DFT results

r2SCAN+rVV10 with HSE06 band edges predicts that Pnma BaCO3(001) on P4bm Ba2TiSi2O8(110), fit 2 has a valence offset (film less substrate) of 0.189 eV and a conduction offset (film less substrate) of 0.592 eV. r2SCAN+rVV10 gives a BiOI/WSi2N4 heterobilayer a binding energy of 15.6 meV/Å², a spacing of 3.52 Å and an interface dipole of 0.0541 eV. r2SCAN+rVV10 predicts that monoclinic MoO2(010) on a L12 ScRh3(111) substrate has a work of separation of 3.03 J/m², a shortest distance across of 2.08 Å and a contact potential of 1.84 eV. r2SCAN+rVV10 gives cubic CdTe(110) on an antifluorite Na2O(110) substrate, coincidence cell 2 a work of separation of 0.544 J/m², a shortest distance across of 2.15 Å and an interface dipole of 1.61 eV. r2SCAN+rVV10 predicts that P-6m2 InSe(0001) on P63/mmc WS2(0001) has a work of separation of 0.241 J/m², a shortest distance across of 3.35 Å and an interface dipole of 0.0865 eV. r2SCAN+rVV10 predicts that scheelite-type CaZnF4(001) on a rhombohedral Bi2Te2S(0001) substrate has a work of separation of 0.248 J/m², a shortest distance across of 3.22 Å and an interface dipole of 0.225 eV. r2SCAN+rVV10 with HSE06 band edges predicts that the orthorhombic SiSe2(010)/cubic TiCoSb(100) interface has a valence offset (film less substrate) of -1.12 eV and a conduction offset (film less substrate) of 0.138 eV. r2SCAN+rVV10 gives B2 TmTl(111) on a trigonal ThCu2P2(0001) substrate a shortest distance across of 2.63 Å and an interface dipole of -1.20 eV. r2SCAN gives Ti2SbP (space group P63/mmc, #194) a volume of 18.0 Å³/atom. r2SCAN+rVV10 gives I4/mmm In(110) on F-43m SiC(110) a shortest distance across of 2.27 Å and an interface dipole of -0.972 eV. r2SCAN+rVV10 with HSE06 band edges gives Pnma SrCaGe(100) on Fm-3m SrTe(100) a valence offset (film less substrate) of 1.78 eV and a conduction offset (film less substrate) of 0.443 eV. r2SCAN+rVV10 predicts that tetragonal K2HgO2(001) on a hexagonal WSe2(0001) substrate has a work of separation of 0.267 J/m², a shortest distance across of 3.44 Å and an interface dipole of -0.708 eV.